Simulation summary

compound, symmetry, theory, remark, energy of mixing from InBiTe2 and InBiSe2 in the R3m structure [meV/atom]
triclinic In3Bi3Te2Se4, "P1, no. 1", LDA, doubtful: it includes the strain energy of another functional's geometry, 12.91